Computed values

Calculations on Fe4Ni3Pd (space group Pmma, #51) with r²SCAN yield a magnetisation of 1.73 T and a spin polarisation at Fermi level of -56 %.

Calculations on LaPdSbH (space group P3m1, #156) with r²SCAN yield a field gradient Vzz (H) of 0.30 ×10²¹ V/m², a field gradient's asymmetry (H) of 0.00, a quadrupole coupling size (H) of 0.021 MHz and a highest NQR line (H) of 0.016 MHz.

Calculations on LaSc(AsO4)2 (space group P-3m1, #164) with r²SCAN yield a shear modulus of 39.8 GPa, a Young's modulus of 106 GPa, a Poisson ratio of 0.33, a density of 4.36 g/cm³, a hydrostatic bulk modulus of 106 GPa and a universal anisotropy index of 1.5.

With r²SCAN, we obtain for Zr5FeRu4 (space group P4/mmm, #123) a mean Bader charge (Zr) of 1.49 e, a mean Bader charge (Fe) of -1.21 e and a mean Bader charge (Ru) of -1.56 e.